DFT results

[GGA-PBEsol] trigonal CeGaSbO6 in P312: mean width of the phonons, as a share of their frequency, at 300 K by the Boltzmann equation in PBEsol = 1.6 %, lattice thermal conductivity in PBEsol at 300 K in the worst direction = 8.79 W/(m K), ratio of the lattice thermal conductivity in PBEsol at 300 K in the best direction to that in the worst = 1.1, lattice thermal conductivity in its best direction at 300 K by the Boltzmann equation in PBEsol = 9.76 W/(m K), free path beyond which half of the heat is carried at 300 K by the Boltzmann equation in PBEsol = 47.1 nm, mean lattice thermal conductivity with one isotope of each element at 300 K by the Boltzmann equation in PBEsol = 9.47 W/(m K)
[GGA-PBEsol] cubic ZrOS: mean width of the phonons, as a share of their frequency, at 300 K by the Boltzmann equation in PBEsol = 0.7 %, lattice thermal conductivity in PBEsol at 300 K in the worst direction = 8.60 W/(m K), ratio of the best direction's lattice thermal conductivity to the worst's at 300 K by the Boltzmann equation in PBEsol = 1.00, lattice thermal conductivity in its best direction at 300 K by the Boltzmann equation in PBEsol = 8.58 W/(m K), free path beyond which half of the heat is carried at 300 K by the Boltzmann equation in PBEsol = 31.9 nm, mean lattice thermal conductivity with one isotope of each element at 300 K by the Boltzmann equation in PBEsol = 8.80 W/(m K)
[GGA-PBEsol] CeOs4P12 in Im-3, temperature: 300: mean width of the phonons, as a share of their frequency, at 300 K by the Boltzmann equation in PBEsol = 0.4 %, share of the heat-carrying phonons' scattering that is by four-phonon collisions at 300 K by the Boltzmann equation in PBEsol = 3 %
[GGA-PBEsol] orthorhombic BaCuScS3 in Cmcm: mean width of the phonons, as a share of their frequency, at 300 K by the Boltzmann equation in PBEsol = 2.0 %, lattice thermal conductivity in PBEsol at 300 K in the worst direction = 2.49 W/(m K), ratio of the lattice thermal conductivity in PBEsol at 300 K in the best direction to that in the worst = 1.9, lattice thermal conductivity in its best direction at 300 K by the Boltzmann equation in PBEsol = 4.63 W/(m K), free path beyond which half of the heat is carried at 300 K by the Boltzmann equation in PBEsol = 15.0 nm, mean lattice thermal conductivity with one isotope of each element at 300 K by the Boltzmann equation in PBEsol = 3.40 W/(m K)